Computed values

formula & space group & system & theory & remark & result \\
\hline
rhombohedral Li4BaBi2 & R-3m, rhombohedral & (11-20) face, 12.1-Å-thick slab & r2SCAN+D3(BJ) & - & E_surf 0.75 J/m2 \\
Al2Se3 & P3m1 & neutral Se vacancy (site 2 of 3), 45-atom cell, Se-rich & r2SCAN+D3(BJ)-ATM & - & E_form 3.85 eV \\
cadmium(II) iodide & - & aluminum on the cadmium site in a sheet, on 1 of 12 sublattice sites & PBEsol & - & workfunction 3.88 eV \\
monoclinic K2CdSbH & P21/m, monoclinic & (100) face, 7.1-Å-thick slab & vdW-DF2 & - & electron affinity 2.11 eV \\
trigonal Li3TbBi2 & P-3m1, trigonal & (10-10) face, 8.0-Å-thick slab & r²SCAN & - & largest atomic spin magnetic moment 5.964 μB \\
CaCo2As2 & P4/nmm & (100) surface, 6.1 Å film & r²SCAN & - & net magnetization 0.42 μB per atom \\
tetragonal FePt8 & I4/mmm, tetragonal & (100) face, 8.3-Å-thick slab & PBEsol & - & computed band-gap energy 0.00 eV \\
CaMgSc2Zn4 & R-3m & - & r²SCAN & - & ΔHf -0.26 eV atom⁻¹ \\
La3Pt2NiZnSn2 & Amm2 & (010) surface, 19.4 Å film & HSE06 & doubtful: it includes the strain energy of another functional's geometry & E_surf 1.04 J/m2 \\
trigonal TlMnSbI6 & P312, trigonal & (11-20) face, 11.3-Å-thick slab & PBEsol & - & VBM depth below vacuum 5.54 eV \\
cubic V4GaS8 & - & (001) face, 9.5-Å-thick slab & r2SCAN+rVV10 & - & workfunction 5.26 eV \\
monoclinic Sc6Zn2CS & C2/m, monoclinic & - & HSE06 & - & compression modulus 79 GPa \\